When Co5Pt4 [I4/mmm] is calculated with EAM (force field), the stiffness matrix element C44 is 90.86 GPa, the Poisson's ratio (Voigt–Reuss–Hill average) is 0.370, the polycrystalline longitudinal sound velocity is 4.413 km s⁻¹, the transverse wave speed cT in a polycrystalline solid is 2.005 km s⁻¹ and the Debye temperature derived from elastic moduli is 288.6 K.

When Zr5PtFe4 [P4/mmm] (no spin) is calculated with DFT-PBEsol, the cell volume per atom is 16 Å3/atom.

We ran DFT-PBEsol on AlCd₃In₂ [Cmmm] and found that its cell volume per atom is 23 Å3/atom.

We ran DFT-PBEsol on CInLu₃ [Pm3̄m] and found that its cell volume per atom is 21 Å3/atom.

We ran SG4 on AgAuF₅ [P1̄] and found that its DOS near EF (about ±0.2 eV) is 0.133 states/eV per atom.

When Rb2UO4 [Cmmm] is calculated with DFT-PBEsol, the lowest zone-center optical phonon frequency (negative if imaginary) is 47.56 cm⁻¹, the direction-averaged optical dielectric constant is 2.946 and the long-wavelength index of refraction (isotropic average) is 1.716.

We ran PET-OMAD-S (machine-learned potential) on Cu₄GeSiTi₃ [P6̄2m] and found that its transverse wave speed cT in a polycrystalline solid is 3.235 km s⁻¹ and its Debye temperature derived from elastic moduli is 450.8 K.

When PtS₁₀Ti₄ [C2/m] is calculated with r²SCAN+rVV10, the cell volume per atom is 19 Å3/atom.